Ir4NiCu5 [P3m1] / HISS / DOS near EF (about ±0.2 eV) 0.382 states/eV per atom / spin polarisation in the vicinity of the Fermi level -8.38 % / highest spin magnetic moment among all atomic sites 1.254 μB
monoclinic Pt3Se4Te2 [Cm, no. 8], at 4.5 GPa / rMS-RPBEl / DOS near EF (about ±0.2 eV) 0.314 states/eV per atom